## ScPSe3 [R-3]
r²SCAN+rVV10 results
g(EF): 0.40 per eV per atom

## Sr3Zn2Al7 [R-3m]
r²SCAN results
g(EF): 0.36 per eV per atom

## ScNiIr2 [P4/mmm]
r²SCAN results
g(EF): 0.76 per eV per atom

## Ti6Sb2N [P-3m1]
r²SCAN results
g(EF): 0.95 per eV per atom

## SrCo3Ga2 [P6/mmm]
r²SCAN results
g(EF): 0.61 per eV per atom

## VMnRu2 [P4/mmm]
r²SCAN results
g(EF): 0.49 per eV per atom

## CaCrRuP2 [I-4m2]
r²SCAN results
g(EF): 0.27 per eV per atom

## CaY3Pt2 [Pmc21]
r²SCAN results
g(EF): 0.97 per eV per atom

## Pa2Pu3ZrN6 [C2/m]
r²SCAN results
g(EF): 0.32 per eV per atom

## ScMgCu4 [F-43m]
r²SCAN results
g(EF): 0.45 per eV per atom

## Sc3Ni11Ge4 [P63/mmc]
r²SCAN results
g(EF): 0.78 per eV per atom

## Ta2Nb5Ni6 [R-3m]
r²SCAN results
g(EF): 1.02 per eV per atom

## Sr3Ga2SbO9 [P-3m1]
r²SCAN results
g(EF): 0.22 per eV per atom

## Ba4AlSn3 [Pmm2]
r²SCAN results
g(EF): 0.39 per eV per atom

## Mg6PtAg2 [P-3m1]
r²SCAN results
g(EF): 0.30 per eV per atom

## Zr2PtZn [P4/mmm]
r²SCAN results
g(EF): 0.73 per eV per atom

## BaYMg2Au4 [R-3m]
r²SCAN results
g(EF): 0.49 per eV per atom

## Y3CS2 [Immm]
r²SCAN results
g(EF): 0.25 per eV per atom

## CrMnRhGa [F-43m]
r²SCAN results
g(EF): 0.37 per eV per atom

## Pd8Sn2Sb [C2/m]
r²SCAN results
g(EF): 0.39 per eV per atom

## Sc2Pd8Au [C2/m]
r²SCAN results
g(EF): 0.36 per eV per atom

## Y5IrGe2 [Pnma]
r²SCAN results
g(EF): 0.73 per eV per atom

## Y6SbS5 [C2/m]
r²SCAN results
g(EF): 0.40 per eV per atom

## NiPt2Au [P4mm]
r²SCAN results
g(EF): 0.76 per eV per atom